When an O atom (bonded to 3 Ga and 1 Zn; 2.77 Å from the defect) at an O vacancy holding one H (charge -1; as H on metal; the missing O was bonded to 1 In and 2 Ga; nearest metals Ga at 1.5 Å, In at 1.6 Å, Ga at 2.3 Å, Ga at 3.3 Å and Zn at 3.6 Å) in a-In–Ga–Zn–O with cation ratio In:Ga:Zn = 1:4:1 is calculated with HSE06 on r²SCAN geometries (remark: such values missed their lab check; a learned potential made the glass; metals trap two of the electrons, and in HSE06 such forms are almost never as stable as charge +1), the NQCC C_Q for ¹⁷O is -3.46 MHz.
We ran LAK + Boltzmann transport with a constant mean free path on orthorhombic Ir1 Zr1 (Cmcm) (r2SCAN-relaxed structure, a < c < b) (remark: not checked against measurements) and found that its transverse orbital magnetoresistance Δρ/ρ at Bλ = 100 T nm (averaged over three axes) is 1.5 %, its transverse orbital magnetoresistance Δρ/ρ at Bλ = 1000 T nm (averaged over three axes) is 47 %, its orbital contribution to the longitudinal magnetoresistance at Bλ = 100 T nm, averaged over x, y and z is 0.47 % and its orbital contribution to the longitudinal magnetoresistance at Bλ = 1000 T nm, averaged over x, y and z is 7.3 %.
We ran r²SCAN+rVV10 on wurtzite AlN with La on 16.7% of the cation sites ((0001) film at -3% biaxial strain, one quasi-random Al40La8N48 cell) (remark: this method missed its lab check) and found that its high-frequency relative permittivity ε_∞ perpendicular to c is 5.13 and its out-of-plane optical dielectric constant (parallel to c) is 5.34.
We ran r²SCAN+rVV10 on the reaction [C4H9S]* + HfCp(NMe2)3 → NMe2* + [C4H9S]Hf(C5H5)(NMe2)2* (HfCp(NMe2)3 = (cyclopentadienyl)tris(dimethylamido)hafnium) at a full inhibitor layer of diethyl sulfide (bound by Et2S → C4H9S* + ½ H2; 2.7 per nm²) on bare Cu(111) surface (1.48 nm² of surface per supercell) (remark: not checked against measurements) and found that its final-state energy with products adsorbed, relative to reactants at infinite separation is 0.97 eV.